Calculated properties

With r2SCAN meta-GGA, we obtain for ZnMnO3 in R-3 a volume of 10 Å³/atom.